MS0 predicts that Al2In2SnO8 [C2/m] (remark: doubtful: it includes the strain energy of another functional's geometry) has a mixing energy relative to In4SnO8 and Al4SnO8 in the C2/m structure of -32.63 meV atom⁻¹.